DFT results

diffusion of titanium along the Σ3 (112)[1-10] symmetrical tilt grain boundary in face-centered cubic aluminum by PBEsol (remark: the same calculation in r2SCAN missed its lab check) => E_m of the substitutional Ti–Al vacancy pair along [1-10] 1.14 eV, E_m of the substitutional Ti–Al vacancy pair along [11-1] 1.54 eV, E_m^[1-10] (Ti interstitial/interstitialcy) 0.87 eV, E_m^[11-1] (Ti interstitial/interstitialcy) 1.16 eV